Calculated properties

crystal  space group  case  functional  result
tetragonal Cu$_{2}$InAlTe$_{4}$  #82  -  r²SCAN  atomic volume 28.8 Å³ per atom
trigonal Fe$_{2}$Co$_{3}$Al (10$\bar{1}$3) surface  #164  -  r²SCAN  surface energy per unit area 2.76 J m⁻²
monoclinic Pd$_{5}$P$_{2}$  #15  -  r²SCAN  compression modulus 154 GPa
In2CTe  I-42d  -  r²SCAN  atomic volume 24.4 Å³ per atom
Y3CBi  Cmmm  (130) surface  r²SCAN  surface energy per unit area 0.96 J m⁻²
tetragonal ScTiNi$_{2}$Sn$_{2}$  #115  -  r²SCAN  net magnetic moment μ 0.00 μ_B/atom
Ta4N5  I4/m  -  r²SCAN  atomic volume 11.2 Å³ per atom
monoclinic Al$_{2}$Ge$_{2}$O$_{7}$  #15  -  r2SCANh  static dielectric constant κ 7.2